[PBE] Si2GeO6 (C222), +0.8% uniaxial strain along [100] (remark: doubtful): directional harmonic mean hole mass ⟨1/m_h*⟩⁻¹ = 2.857 m_0
[LDA] ordered W0.75Mo0.25O3 (P4) (remark: doubtful): directional harmonic mean hole mass ⟨1/m_h*⟩⁻¹ = 1.777 m_0